Simulation summary

Within LAK on r2SCAN geometries, an In atom (with a share of the trapped electrons; neighbours O at 2.13, 2.13 and 2.33 Å; H at 2.24 Å; nearest metal In at 2.73 Å; 1.71 Å from the defect) at an O vacancy holding one H (charge -1; as H on metal; the missing O was bonded to 3 In; nearest metals In at 1.7 Å, In at 2.3 Å, In at 2.5 Å, In at 3.0 Å and In at 3.0 Å) in amorphous In-Zn mixed oxide with a molar In-to-Zn ratio of 2:1 (remark: such values missed their lab check, which had only other elements; a learned potential made the glass; the structure isn't a minimum in HSE06; it may ionize in a larger cell; metals trap two of the electrons, and in HSE06 such forms are almost never as stable as charge +1) is found to have a ¹¹⁵In quadrupolar coupling constant C_Q of -365 MHz and an asymmetry parameter η of the electric field gradient tensor of 0.49.
An In atom (bonded to 5 O at 2.08 to 2.30 Å) in In-Ga-Zn oxide (amorphous, 3:1:1 metal atomic ratio) (defect-free, melt-quenched sample 8) was studied in HSE06 on r2SCAN geometries (remark: such values missed their lab check, which had only other elements; a learned potential made the glass), where its ¹¹⁵In quadrupolar coupling constant C_Q equals -263 MHz.
Within r2SCAN, an In atom (bonded to 6 O at 2.07 to 2.41 Å) in In-Ga-Zn oxide (amorphous, 3:2:1 metal atomic ratio) (defect-free, melt-quenched sample 8) (remark: such values missed their lab check, which had only other elements; a learned potential made the glass; the sign means little, as η is near 1) is found to have a ¹¹⁵In quadrupolar coupling constant C_Q of -206 MHz and an asymmetry parameter η of the electric field gradient tensor of 0.97.
Within HSE06 on r2SCAN geometries, an In atom (bonded to 6 O; 3.24 Å from the defect) at interstitial H (charge +1; as a hydroxyl; nearest metals Ga at 2.7 Å, In at 2.7 Å, In at 2.8 Å, In at 2.9 Å and In at 3.0 Å) in In-Ga-Zn oxide (amorphous, 4:1:1 metal atomic ratio) (remark: such values missed their lab check, which had only other elements; a learned potential made the glass; includes a lasting rearrangement of the glass; the sign means little, as η is near 1) is found to have a ¹¹⁵In quadrupolar coupling constant C_Q of -227 MHz.
An In atom (bonded to 6 O at 2.07 to 2.48 Å) (the higher in coupling of 2 such) in In-Ga-Zn oxide (amorphous, 10:1:1 metal atomic ratio) (defect-free, melt-quenched sample 6) was studied in r2SCAN (remark: such values missed their lab check, which had only other elements; a learned potential made the glass; the sign means little, as η is near 1), where its ¹¹⁵In quadrupolar coupling constant C_Q equals 196 MHz and its asymmetry parameter η of the electric field gradient tensor equals 0.97.
Within HSE06 on r2SCAN geometries, an In atom (bonded to 5 O at 2.06 to 2.19 Å) in amorphous In-Ga-Zn oxide (In:Ga:Zn = 1:2:1) (defect-free, quenched sample 5) (remark: such values missed their lab check, which had only other elements; a learned potential made the glass) is found to have a ¹¹⁵In quadrupolar coupling constant C_Q of 344 MHz.
An In atom (bonded to 4 O and 1 H; to 5 O without the defect; 1.94 Å from the defect) at an O vacancy holding one H (charge +1; as H on metal; the missing O was bonded to 3 In; nearest metals In at 1.9 Å, In at 2.0 Å, In at 2.1 Å, Zn at 3.5 Å and In at 3.5 Å) in amorphous In-Zn oxide (In:Zn = 5:1) was studied in HSE06 on r2SCAN geometries (remark: such values missed their lab check, which had only other elements; a learned potential made the glass), where its ¹¹⁵In quadrupolar coupling constant C_Q equals -182 MHz.
An In atom (bonded to 6 O; 2.72 Å from the defect) at an O vacancy holding two H (charge +2; as one H on metal and a hydroxyl; the missing O was bonded to 2 In and 1 Ga; nearest metals Ga at 1.9 Å, In at 2.2 Å, In at 2.2 Å, In at 3.4 Å and In at 3.7 Å) in amorphous In-Ga mixed oxide with a molar In-to-Ga ratio of 2:1 was studied in LAK on r2SCAN geometries (remark: such values missed their lab check, which had only other elements; a learned potential made the glass), where its ¹¹⁵In quadrupolar coupling constant C_Q equals 274 MHz.
An In atom (bonded to 5 O; 3.22 Å from the defect) at an O vacancy with two H 4.1 and 4.2 Å away (charge 0; as two H on metals; the missing O was bonded to 4 In; the metals nearest to the vacant site are In at 2.3 Å, In at 2.6 Å, In at 2.6 Å, In at 2.8 Å and Zn at 3.0 Å) in amorphous In-Zn mixed oxide with a molar In-to-Zn ratio of 1:2 was studied in HSE06 on r2SCAN geometries (remark: such values missed their lab check, which had only other elements; a learned potential made the glass), where its ¹¹⁵In quadrupolar coupling constant C_Q equals -301 MHz.
Within HSE06 on r2SCAN geometries, an In atom (bonded to 5 O at 2.12 to 2.16 Å) in amorphous In-Ga mixed oxide with a molar In-to-Ga ratio of 1:1 (defect-free, melt-quenched sample 8) (remark: such values missed their lab check, which had only other elements; a learned potential made the glass) is found to have a ¹¹⁵In quadrupolar coupling constant C_Q of 294 MHz.
An In atom (bonded to 6 O; to 5 O without the defect; 2.57 Å from the defect) at interstitial H (charge -1; as a hydroxyl; nearest metals In at 2.4 Å, In at 2.6 Å, In at 2.6 Å, In at 2.9 Å and In at 2.9 Å) in amorphous-phase In2O3 was studied in r2SCAN (remark: such values missed their lab check, which had only other elements; a learned potential made the glass; it may ionize in a larger cell; metals trap two of the electrons, and in HSE06 such forms are almost never as stable as charge +1; includes a lasting rearrangement of the glass), where its ¹¹⁵In quadrupolar coupling constant C_Q equals -140 MHz and its asymmetry parameter η of the electric field gradient tensor equals 0.10.
Within HSE06 on r2SCAN geometries, an In atom (bonded to 6 O at 2.05 to 2.65 Å) in amorphous In-Ga oxide (In:Ga = 1:5) (defect-free, quenched sample 5) (remark: such values missed their lab check, which had only other elements; a learned potential made the glass) is found to have a ¹¹⁵In quadrupolar coupling constant C_Q of 413 MHz.
An In atom (bonded to 5 O; 2.79 Å from the defect) at an O vacancy (charge 0; the missing O was bonded to 3 In; nearest metals In at 1.6 Å, In at 2.2 Å, In at 2.6 Å, In at 2.8 Å and Ga at 3.0 Å) in amorphous In-Ga mixed oxide with a molar In-to-Ga ratio of 3:1 was studied in r2SCAN (remark: such values missed their lab check, which had only other elements; a learned potential made the glass), where its ¹¹⁵In quadrupolar coupling constant C_Q equals 199 MHz and its asymmetry parameter η of the electric field gradient tensor equals 0.83.
Within r2SCAN, an In atom (with a share of the trapped electrons; neighbours O at 2.07, 2.12 and 2.13 Å; nearest metal In at 2.86 Å; 1.89 Å from the defect) at an O vacancy (charge 0; the missing O was bonded to 2 In and 2 Zn; nearest metals In at 1.9 Å, In at 1.9 Å, Zn at 2.2 Å, Zn at 2.3 Å and Ga at 3.4 Å) in a-InGaZnO4 cooled at a rate of 3 × 10¹² K/s (remark: such values missed their lab check, which had only other elements; a learned potential made the glass) is found to have a ¹¹⁵In quadrupolar coupling constant C_Q of 232 MHz and an asymmetry parameter η of the electric field gradient tensor of 0.84.
An In atom (bonded to 4 O; to 5 O without the defect; 2.28 Å from the defect) at an O vacancy with one H 2.2 Å away (charge -1; as H on metal; the missing O was bonded to 2 In and 2 Ga; the metals nearest to the vacant site are In at 1.5 Å, Zn at 1.7 Å, In at 2.3 Å, Ga at 2.8 Å and Ga at 3.7 Å) in In-Ga-Zn oxide (amorphous, 4:2:3 metal atomic ratio) was studied in LAK on r2SCAN geometries (remark: such values missed their lab check, which had only other elements; a learned potential made the glass; metals trap two of the electrons, and in HSE06 such forms are almost never as stable as charge +1), where its ¹¹⁵In quadrupolar coupling constant C_Q equals -204 MHz.
Within r2SCAN, an In atom (bonded to 6 O; 3.61 Å from the defect) at interstitial H (charge -1; as a hydroxyl; nearest metals Zn at 2.5 Å, Zn at 2.7 Å, In at 2.8 Å, In at 2.8 Å and In at 3.0 Å) in amorphous In-Zn mixed oxide with a molar In-to-Zn ratio of 1:1 (remark: such values missed their lab check, which had only other elements; a learned potential made the glass; it may ionize in a larger cell; metals trap two of the electrons, and in HSE06 such forms are almost never as stable as charge +1) is found to have a ¹¹⁵In quadrupolar coupling constant C_Q of 211 MHz and an asymmetry parameter η of the electric field gradient tensor of 0.59.
An In atom (bonded to 5 O; 2.61 Å from the defect) at an O vacancy holding one H (charge +1; as H on metal; the missing O was bonded to 2 In and 2 Zn; nearest metals In at 1.9 Å, Zn at 2.0 Å, Zn at 2.4 Å, In at 2.6 Å and Ga at 3.5 Å) in amorphous In-Ga-Zn oxide (In:Ga:Zn = 5:1:3) was studied in LAK on r2SCAN geometries (remark: such values missed their lab check, which had only other elements; a learned potential made the glass; the sign means little, as η is near 1), where its ¹¹⁵In quadrupolar coupling constant C_Q equals 243 MHz.
Within HSE06 on r2SCAN geometries, an In atom (bonded to 5 O at 2.01 to 2.58 Å) in In-Ga-Zn oxide (amorphous, 2:3:1 metal atomic ratio) (defect-free, melt-quenched sample 8) (remark: such values missed their lab check, which had only other elements; a learned potential made the glass) is found to have a ¹¹⁵In quadrupolar coupling constant C_Q of -306 MHz.
Within r2SCAN, an In atom (bonded to 5 O; 3.17 Å from the defect) at interstitial H (charge -1; as a hydroxyl; nearest metals Ga at 2.3 Å, In at 2.6 Å, In at 2.8 Å, In at 2.8 Å and Ga at 3.0 Å) in In-Ga-Zn oxide (amorphous, 3:1:2 metal atomic ratio) (remark: such values missed their lab check, which had only other elements; a learned potential made the glass; it may ionize in a larger cell; metals trap two of the electrons, and in HSE06 such forms are almost never as stable as charge +1) is found to have a ¹¹⁵In quadrupolar coupling constant C_Q of -252 MHz and an asymmetry parameter η of the electric field gradient tensor of 0.61.